DFT results

compound & symmetry & theory & result \\
\hline
MnRb$_3$O$_3$ & P2$_1$/c & r2SCAN+U shifted to the HSE06 gap & refractive index for 589 nm light polarised at an angle of 40° to the a-axis 1.74; n$_b$(589 nm) 1.87; refractive index at 49° from [001] at a wavelength of 589 nm 1.91 \\
Ni17O4(AsO6)2(AsO4)4 & P2/m & r2SCAN+U shifted to the HSE06 gap & refractive index for 589 nm light polarised at an angle of 9° to the a-axis 2.01; n$_b$(589 nm) 2.03; refractive index at 589 nm for light polarized nearly perpendicular to the ab plane 2.03 \\
InLa$_2$Rb$_3$S$_6$ & C2/m & r2SCAN+rVV10 shifted to the HSE06 gap & index of refraction at 589 nm for light polarized perpendicular to the ab-plane 2.21; refractive index along the a axis at 589 nm 2.38; n$_b$(589 nm) 2.38 \\
Cs2NbBrCl6 & P-1 & r2SCAN+rVV10 shifted to the HSE06 gap & refractive index at 49° from [001] at a wavelength of 589 nm 0.95; RI at 589 nm (vibration direction 26° from b) 1.43; refractive index for 589 nm light polarised at an angle of 18° to the a-axis 2.02 \\
AcPr$_2$K$_3$O$_6$ & C2/m & r2SCAN shifted to the HSE06 gap & index of refraction at 589 nm for light polarized perpendicular to the ab-plane 1.81; refractive index along the a axis at 589 nm 1.90; n$_b$(589 nm) 1.90 \\
MoCsP$_2$O$_7$ & P2$_1$/c & r2SCAN+U shifted to the HSE06 gap & refractive index for 589 nm light polarised at an angle of 31° to the a-axis 1.73; refractive index at 45° from [001] at a wavelength of 589 nm 1.75; n$_b$(589 nm) 1.75 \\
C$_{24}$H$_{20}$N$_2$O$_6$ & P$\bar{1}$ & r2SCAN+rVV10 shifted to the HSE06 gap & refractive index at 48° from [001] at a wavelength of 589 nm 1.51; RI at 589 nm (vibration direction 35° from b) 1.99; refractive index for 589 nm light polarised at an angle of 33° to the a-axis 2.11 \\
MnRa$_2$Cl$_6$ & P2$_1$/c & r2SCAN+U+rVV10 shifted to the HSE06 gap & refractive index for 589 nm light polarised at an angle of 19° to the a-axis 1.77; n$_b$(589 nm) 1.79; refractive index at 52° from [001] at a wavelength of 589 nm 1.79 \\
C$_6$H$_{16}$Ag$_2$Br$_4$N$_2$ & P2$_1$/c & r2SCAN+rVV10 shifted to the HSE06 gap & refractive index for 589 nm light polarised at an angle of 6° to the a-axis 1.81; n$_b$(589 nm) 1.84; refractive index at 589 nm for light polarized nearly perpendicular to the ab plane 1.84 \\
MoBr$_3$ (molybdenum(III) bromide) & P6$_3$/mcm & r2SCAN+U+rVV10 shifted to the HSE06 gap & n(E ⊥ c) at 589 nm 2.23; refractive index along the c axis at 589 nm 2.45 \\
KPuO$_5$P & C2/c & r2SCAN shifted to the HSE06 gap & RI (589 nm, ⊥ bc plane) 1.70; n$_b$(589 nm) 1.76; refractive index along the c axis at 589 nm 2.16 \\
KFeCO$_7$P & P2$_1$ & r2SCAN+U shifted to the HSE06 gap & RI at 589 nm (vibration direction 3° from b) 1.56; refractive index for 589 nm light polarised at an angle of 15° to the a-axis 1.81; refractive index at 13° from [001] at a wavelength of 589 nm 2.65 \\